SnS2, sheet, two layers, parallel, S over a deeper S by HSE06 hybrid DFT => computed band gap 2.35 eV
CdMgTe2 [P-4m2, #115] by mBJ => computed band gap 2.51 eV
SnGeSeS [Pm, #6], 4/4 superlattice by rev-vdW-DF2 => V/N 24.2 A^3/atom
SnTa6Sb [Pm-3, #200], 1/1 superlattice by DFT-LDA => formation energy per atom -0.12 eV/atom
MoTiNb2N4 [P-3m1, #164], 1/1 superlattice by PW91 => formation energy per atom -1.01 eV/atom
CaBrCl [P21212], 2 + 2 superlattice by DFT-LDA => electron band mass 0.80 mₑ
Ga2TeSe, sheet, two layers, parallel, Te over Se by HSE06 hybrid DFT => computed minimum direct band gap 1.674 eV
CdHgSSe [P2221], 1 + 1 superlattice by Stillinger-Weber (force field) => V/N 26.4 A^3/atom
MoSTe, sheet, two layers, turned 180°, S over Te by r2SCAN+rVV10 (remark: doubtful: the gap is so narrow that the bands may be crossed or inverted) => computed minimum direct band gap 0.373 eV
SiSSe, sheet, two layers, turned 180°, Se over Si by PBE+D3(BJ) => cell length a 3.372 Å, average distance from each atom to its closest neighbor 2.372 Å, geometric thickness (center to center of the outermost atoms) 8.700 Å, center-to-center interlayer distance 5.940 Å
SnPbSeTe [P4/mmm, #123] by rSCAN (remark: doubtful: it includes the strain energy of another functional's geometry) => formation energy per atom -0.39 eV/atom
SnCsIClBr [Pmmm, #47], 3/3 superlattice by PET-OMat-S (machine-learned potential) => V/N 42.5 A^3/atom